SnCeNa2Br8 (P2/m), 119Sn Mössbauer parameters; r²SCAN+rVV10; Sn isomer shift δ (vs. CaSnO3 or SnO2) 3.27 mm/s; electric quadrupole splitting at the tin nucleus 0.75 mm/s; electric field gradient Vzz at Sn -8.99 ×10²¹ V/m²; Sn-site field-gradient asymmetry parameter 0.19
SnFeSc2C (P4/mmm), 119Sn Mössbauer parameters; r²SCAN; Sn isomer shift δ (vs. CaSnO3 or SnO2) 1.81 mm/s; electric quadrupole splitting at the tin nucleus 0.62 mm/s; electric field gradient Vzz at Sn -7.53 ×10²¹ V/m²; Sn-site field-gradient asymmetry parameter 0.05
Rh5Ga4Sn (P4/mmm), 119Sn Mössbauer spectrum; r²SCAN; Sn isomer shift δ (vs. CaSnO3 or SnO2) 1.59 mm/s; electric quadrupole splitting at the tin nucleus 0.95 mm/s; electric field gradient Vzz at Sn -11.4 ×10²¹ V/m²; Sn-site field-gradient asymmetry parameter 0.00
Sn2IrSr (Cmcm), 119Sn Mössbauer parameters; r²SCAN; Sn isomer shift δ (vs. CaSnO3 or SnO2) 1.84 mm/s; electric quadrupole splitting at the tin nucleus -1.12 mm/s; electric field gradient Vzz at Sn 13.3 ×10²¹ V/m²; Sn-site field-gradient asymmetry parameter 0.31
Sn2Sr3Si2 (Immm), 119Sn Mössbauer parameters; r²SCAN; Sn isomer shift δ (vs. CaSnO3 or SnO2) 1.95 mm/s; electric quadrupole splitting at the tin nucleus 1.54 mm/s; electric field gradient Vzz at Sn -18.2 ×10²¹ V/m²; Sn-site field-gradient asymmetry parameter 0.36
La4SnBiTe2 (P2/m), 119Sn Mössbauer spectrum; r²SCAN+rVV10; Sn isomer shift δ (vs. CaSnO3 or SnO2) 1.96 mm/s; electric quadrupole splitting at the tin nucleus -0.14 mm/s; electric field gradient Vzz at Sn 1.64 ×10²¹ V/m²; Sn-site field-gradient asymmetry parameter 0.20
SnLaSr2Se5 (Cmc21), 119Sn Mössbauer parameters; r²SCAN+rVV10; Sn isomer shift δ (vs. CaSnO3 or SnO2) 2.78 mm/s; electric quadrupole splitting at the tin nucleus -1.42 mm/s; electric field gradient Vzz at Sn 15.1 ×10²¹ V/m²; Sn-site field-gradient asymmetry parameter 0.94
AgSn2 (I4/mmm), 119Sn Mössbauer spectrum; r²SCAN; Sn isomer shift δ (vs. CaSnO3 or SnO2) 2.83 mm/s; electric quadrupole splitting at the tin nucleus -0.14 mm/s; electric field gradient Vzz at Sn 1.66 ×10²¹ V/m²; Sn-site field-gradient asymmetry parameter 0.00